Calculated properties

crystal & system & method & remark & change in adsorption energy relative to the clean surface (positive = weaker binding) [eV] \\
\hline
Ru(C2H5)Cp(CO)2 adsorbed on Ru(10-15) precovered with 1.8 (Cp) per nm² & surface cell area 1.69 nm² & r2SCAN+rVV10//rev-vdW-DF2 & the same calculation in rev-vdW-DF2 missed its lab check on clean surfaces; it binds differently on the clean surface & 0.46 \\